* α-cristobalite SiO$_2$(101) with 4.9 F atoms per nm², ligand transfer F* + AlCl(CH3)2 → CH3* + AlFCl(CH3), which hands CH3 to a top Si atom (originally bonded to 3 O and 1 F), simulation cell with a 1.63 nm² cross-section parallel to the surface: HSE06-D3(BJ)//r²SCAN+rVV10 (remark: r2SCAN+rVV10 missed its lab check on barriers; a higher saddle may lie on the way) activation barrier (from the adsorbed state) 0.87 eV, transition-state energy (relative to the separated reactants) 0.27 eV, reverse barrier (from an intermediate) 1.58 eV, overall barrier (largest rise from any state to a later one, desorption included) 0.87 eV
* Br/Si(001)-(2×1), Br-covered everywhere but the reaction site, reaction SiHCl3(g) → SiHCl2* + Cl* (dissociative adsorption) at the two atoms of one dimer (bare Si and bare Si), cell cross-section 2.36 nm² parallel to the surface: HSE06-D3(BJ)//r²SCAN+rVV10 with a ωB97M-V cluster correction (remark: r2SCAN+rVV10 missed its lab check on barriers) activation barrier (from the adsorbed state) 0.42 eV, transition-state energy (relative to the separated reactants) -0.35 eV, reverse barrier 1.74 eV, overall barrier (largest rise from any state to a later one) 0.42 eV